When Ge at the (20-21)[1-210] symmetric tilt grain boundary of hcp Ru (substituted for the most compressed Ru atom, one solute atom per 0.72 nm² of grain boundary) is calculated with r²SCAN (remark: this method missed its lab check), the energy of the segregated solute minus that of the solute on a substitutional site in bulk Ru is -0.16 eV.